DFT results

Q: What does rev-vdW-DF2 give for an ordered monolayer of the amine C18H39N (R-NH2 → RNH2*, R = octadecyl) on bare rutile GeO2(110) (2.8 molecules per nm², 1 per cell) (remark: this kind of calculation missed its lab check; sensitive to the slab's thickness; such tilts were far too large)?
A: The tilt angle of the tails relative to the surface normal is 61 deg.

Task: estimate the rev-vdW-DF2 result for an ordered monolayer of the amine C4H11N (R-NH2 → RNH2*, R = butyl) on pristine Ni(111) (3.85 molecules per nm², 1 per cell) (remark: this kind of calculation missed its lab check; such tilts were far too large).
Answer: tilt angle of the tails relative to the surface normal 24 deg